r2SCAN+rVV10 gives NbRhCuIn (110) [No. 216] (11.1 Å film) a WF of 4.51 eV. vdW-DF2 gives substitutional Rb on the Ba site in Ba2IrO4 [No. 139] (1 in 10) (remark: doubtful: it includes the strain energy of another functional's geometry) a substitution energy E_sub of 2.93 eV.